Simulation summary

crystal	system	functional	remark	electronic reaction energy ΔEr [eV]	Gibbs free energy of reaction at 200 °C and 1 bar partial pressure of each gas [eV]	Gibbs free energy of reaction at 300 °C and 1 bar partial pressure of each gas [eV]	Gibbs free energy of reaction at 400 °C and 1 bar partial pressure of each gas [eV]
reaction MoO2(acac)2(g) + 2 N2H4(g) → Mo(s) + 4 HCN(g) + 6 CO(g) + 9 H2(g)	acac: acetylacetonate	r2SCAN+rVV10//rev-vdW-DF2	this method missed its lab check, putting depositions too far uphill	16.89	3.49	1.24	-1.03
reaction Ru(tmm)(CO)3(g) + 11/3 O3(g) → Ru(s) + 4 CO2(g) + 3 CO(g) + 3 H2O(g)	tmm: trimethylenemethane	r2SCAN+rVV10//rev-vdW-DF2	this method missed its lab check, putting depositions too far uphill	-26.97	-30.55	-31.30	-32.04
net ALD cycle RhCl(CO)2 (g) + 1/6 Al(CH3)3 (g) → Rh (s) + 1/6 AlCl3 (g) + 1/2 CH3Cl (g) + 2 CO (g)	-	RPBE//rev-vdW-DF2	this method missed its lab check, putting depositions too far uphill	0.43	-0.46	-0.63	-0.79